Simulation summary

We ran MACE-MPA-0 (machine-learned potential) on a Nb2CrFe(110) slab [P4/mmm] (6.5-Å-thick slab) and found that its surface energy is 2.11 J/m².